DFT results

Q: What does HISS give for the (110) surface of LiTl (Pm-3m) (21.7 Å film)?
A: The work function Φ is 3.61 eV.

Q: What does HSE06 give for a (010) film of C1 N1 (thickness ≈ 11 Å, Ge substituted for the outermost C) (remark: doubtful: this k-mesh is coarse for a metal)?
A: The work function Φ is 4.88 eV.

Q: What does optPBE-vdW give for a (10-10) film of Pt2 Sn1 Y1 (thickness ≈ 12 Å, Ni substituted for the outermost Pt)?
A: The work function Φ is 3.65 eV.

Q: What does r2SCAN give for the (11-20) surface of ScRu2CoGa4 (R-3m) (10.6 Å film)?
A: The work function Φ is 4.51 eV.

Q: What does HSE06 give for a (100) slab of Ni1 P1 Pd1 (P4/nmm) (3.6 Å thin film)?
A: The work function Φ is 4.93 eV.

Q: What does LDA give for a (111) slab of O1 Sc6 Sn2 (Fm-3m) (5.1 Å thin film)?
A: The work function Φ is 3.42 eV.

Task: estimate the PBEsol result for a (010) slab of Cu1 Ga1 V2 (P2_1/m) (4.7 Å thin film).
Answer: work function Φ 4.09 eV

Task: estimate the PBEsol result for a (100) slab of F8 Ni1 Pd2 (C2/m) (13.4 Å thin film) (remark: not the ground state).
Answer: work function Φ 6.86 eV

Task: estimate the r2SCAN result for a (101) slab of Hf1 Si2 Ti2 (P4/mbm) (7.5 Å thin film).
Answer: work function Φ 3.76 eV

Q: What does r2SCAN give for a (010) slab of Pd1 Pt1 Se3 Te1 (Pc) (12.0 Å thin film)?
A: The work function Φ is 4.81 eV.

Task: estimate the LDA result for a (111) slab of B1 Ca2 Rh6 (Fm-3m) (14.0 Å thin film).
Answer: work function Φ 4.23 eV

Task: estimate the PBEsol result for a (110) slab of Fe1 Ni1 Zn2 (P4/mmm) (5.5 Å thin film).
Answer: work function Φ 4.54 eV

Task: estimate the PBEsol result for a (11-20) slab of Ni1 Rh3 Ru4 (P-6m2) (4.0 Å thin film).
Answer: work function Φ 4.58 eV

Q: What does r2SCAN give for a (110) slab of Hf1 Mg3 Ni4 (P4/mmm) (10.9 Å thin film)?
A: The work function Φ is 4.08 eV.

Task: estimate the PBEsol result for a (10-10) slab of N4 Sc2 Zr3 (P-3m1) (11.1 Å thin film).
Answer: work function Φ 3.50 eV

Q: What does HSE06 give for the (0001) surface of Hf6In2N (P-3m1) (5.1 Å film)?
A: The work function Φ is 4.38 eV.

Task: estimate the optB88-vdW result for a (001) slab of In2 Pd1 Zr1 (Cmcm) (13.9 Å thin film).
Answer: work function Φ 4.33 eV

Q: What does PBEsol give for a (110) slab of Ge1 Ir1 Mn1 Ru1 (F-43m) (8.5 Å thin film)?
A: The work function Φ is 4.84 eV.

Task: estimate the PBEsol result for a (010) slab of N5 O1 Zr6 (C2/m) (14.5 Å thin film).
Answer: work function Φ 3.39 eV

Task: estimate the PBEsol result for a (100) slab of N5 Nb4 (I4/m) (13.7 Å thin film).
Answer: work function Φ 3.15 eV

Q: What does vdW-DF-cx give for a (001) slab of Hf1 Si1 Ta1 (I4/mmm) (7.2 Å thin film)?
A: The work function Φ is 3.48 eV.

Task: estimate the PBEsol result for the (010) surface of AgCu5 (Cmmm) (21.9 Å film).
Answer: work function Φ 4.55 eV

Task: estimate the r2SCAN+SOC result for a (001) slab of Bi4 Sc5 Se1 (I4/mmm) (14.6 Å thin film).
Answer: work function Φ 3.88 eV

Task: estimate the HISS result for a (110) slab of Ni1 Sc3 Zn2 (P4/mmm) (6.8 Å thin film).
Answer: work function Φ 3.76 eV